1. Y₃Pt₁₂Al (P4/mmm): r2SCAN Pt–Al nearest-neighbor distance 2.72 angstrom, d_NN(Pt–Pt) 2.72 angstrom, Y–Pt nearest-neighbor distance 2.87 angstrom
2. C14H18N4O3 (P-1): r2SCAN+rVV10 H–N nearest-neighbor distance 1.01 angstrom, C–H nearest-neighbor distance 1.08 angstrom, C–N nearest-neighbor distance 1.34 angstrom, C–O nearest-neighbor distance 1.36 angstrom, d_NN(C–C) 1.38 angstrom
3. ZrNiZnIn (F-43m): r2SCAN Ni–In nearest-neighbor distance 2.77 angstrom, Zr–Ni nearest-neighbor distance 2.77 angstrom, Zr–Zn nearest-neighbor distance 2.77 angstrom
4. Mg₂PtCu (Fm3̄m): r2SCAN Mg–Cu nearest-neighbor distance 2.71 angstrom, Mg–Pt nearest-neighbor distance 2.71 angstrom
5. Pb₃CuGe₅O₁₄ (C2/c): r2SCAN+U Ge–O nearest-neighbor distance 1.72 angstrom, Cu–O nearest-neighbor distance 1.92 angstrom, Pb–O nearest-neighbor distance 2.27 angstrom
6. In₄I₃Cl (Cmmm): r2SCAN+rVV10 In–Cl nearest-neighbor distance 3.17 angstrom, In–I nearest-neighbor distance 3.38 angstrom
7. Ta₂Nb₃Ru₂ (C2/m): r2SCAN Ta–Ru nearest-neighbor distance 2.73 angstrom, Nb–Ru nearest-neighbor distance 2.78 angstrom, d_NN(Nb–Nb) 2.79 angstrom
8. Mg₈Pd₂Si (C2/m): r2SCAN Mg–Pd nearest-neighbor distance 2.67 angstrom, Mg–Si nearest-neighbor distance 2.72 angstrom
9. BaMg3Zn2 (P6/mmm): r2SCAN Mg–Zn nearest-neighbor distance 2.86 angstrom, Ba–Zn nearest-neighbor distance 3.44 angstrom
10. Zr2GaN (P63/mmc): r2SCAN Zr–N nearest-neighbor distance 2.27 angstrom, Zr–Ga nearest-neighbor distance 2.92 angstrom
11. C15H9NO4S (P-1): r2SCAN+rVV10 H–N nearest-neighbor distance 1.02 angstrom, H–O nearest-neighbor distance 1.02 angstrom, C–H nearest-neighbor distance 1.08 angstrom, C–O nearest-neighbor distance 1.21 angstrom, C–N nearest-neighbor distance 1.37 angstrom, d_NN(C–C) 1.38 angstrom
12. SrAgCrSe₃ (P2₁/m): r2SCAN Cr–Se nearest-neighbor distance 2.51 angstrom, Ag–Se nearest-neighbor distance 2.59 angstrom, Sr–Se nearest-neighbor distance 3.14 angstrom
13. TiNb2Mn (I4/mmm): r2SCAN Ti–Mn nearest-neighbor distance 2.59 angstrom, Nb–Mn nearest-neighbor distance 2.64 angstrom, d_NN(Nb–Nb) 2.85 angstrom
14. face-centered cubic lead: r2SCAN d_NN(Pb–Pb) 3.53 angstrom
15. AlW4Se8 (F-43m): r2SCAN Al–Se nearest-neighbor distance 2.41 angstrom, W–Se nearest-neighbor distance 2.47 angstrom
16. Sc₃CoRu₂ (Cmmm): r2SCAN Sc–Ru nearest-neighbor distance 2.74 angstrom, Sc–Co nearest-neighbor distance 2.75 angstrom
17. Mg₃Ir₂Ga (Fd3̄m): r2SCAN Ir–Ga nearest-neighbor distance 2.58 angstrom, Mg–Ir nearest-neighbor distance 2.72 angstrom
18. BaCaZnO₃ (Cmcm): r2SCAN Zn–O nearest-neighbor distance 1.92 angstrom, Ca–O nearest-neighbor distance 2.39 angstrom, Ba–O nearest-neighbor distance 2.79 angstrom
19. La₄SiPSe₂ (P2/m): r2SCAN+rVV10 La–P nearest-neighbor distance 3.00 angstrom, La–Si nearest-neighbor distance 3.01 angstrom, La–Se nearest-neighbor distance 3.11 angstrom
20. Sr₂Zn₃Al (Cm): r2SCAN Zn–Al nearest-neighbor distance 2.68 angstrom, d_NN(Zn–Zn) 2.70 angstrom, Sr–Zn nearest-neighbor distance 3.18 angstrom
21. Zr₃Pd₂Cu (P4/mmm): r2SCAN Zr–Cu nearest-neighbor distance 2.84 angstrom, Zr–Pd nearest-neighbor distance 2.88 angstrom
22. Tl₃Y₂PuS₆ (C2/m): r2SCAN+rVV10 Y–S nearest-neighbor distance 2.75 angstrom, Pu–S nearest-neighbor distance 2.79 angstrom, Tl–S nearest-neighbor distance 3.20 angstrom
23. SrInSn (P6̄m2): r2SCAN In–Sn nearest-neighbor distance 2.79 angstrom, Sr–In nearest-neighbor distance 3.67 angstrom
24. YV6Sn2Ge4 (P6/mmm): r2SCAN V–Ge nearest-neighbor distance 2.63 angstrom, d_NN(Sn–Sn) 2.77 angstrom, Y–Sn nearest-neighbor distance 2.91 angstrom
25. MgNiGa₆ (R3̄m): r2SCAN Ni–Ga nearest-neighbor distance 2.32 angstrom, Mg–Ga nearest-neighbor distance 2.82 angstrom
26. C₆O₁₀N₁₀F₂ (P2₁/c): r2SCAN+rVV10 O–N nearest-neighbor distance 1.21 angstrom, d_NN(N–N) 1.26 angstrom, C–N nearest-neighbor distance 1.30 angstrom, C–F nearest-neighbor distance 1.32 angstrom
27. K4La3PuO8 (R-3m): r2SCAN Pu–O nearest-neighbor distance 2.40 angstrom, La–O nearest-neighbor distance 2.44 angstrom, K–O nearest-neighbor distance 2.85 angstrom
28. Sc3NiPd2 (P4/mmm): r2SCAN Sc–Ni nearest-neighbor distance 2.75 angstrom, Sc–Pd nearest-neighbor distance 2.83 angstrom
29. Sc₂I₃ (C2/m): r2SCAN+rVV10 Sc–I nearest-neighbor distance 2.85 angstrom
30. Sc₈Ru₂Pt (Imm2): r2SCAN Sc–Pt nearest-neighbor distance 2.62 angstrom, Sc–Ru nearest-neighbor distance 2.62 angstrom
31. orthorhombic dinickel germanide: r2SCAN Ni–Ge nearest-neighbor distance 2.35 angstrom
32. VNi4Pt (P21/m): r2SCAN V–Ni nearest-neighbor distance 2.47 angstrom, d_NN(Ni–Ni) 2.48 angstrom, Ni–Pt nearest-neighbor distance 2.53 angstrom